DFT results

ωB97M-V/SMD//B3LYP-D4 predicts that the aqueous cleavage of the Ge-Si bond of GeH2(SiH3)-SiH3 (a cluster model of SiGe) by F⁻ (no further explicit waters, etchant at 1 mol/L, direct path with no adduct) (remark: this method missed its lab check; with so few waters the separated reactants lie too high, so the etchant seems too reactive) has an electronic energy change on forming the reactant complex from the isolated reactants of -2.8 kJ mol⁻¹ and a ΔE_elec of the product complex vs. separated reactants of 66.7 kJ mol⁻¹.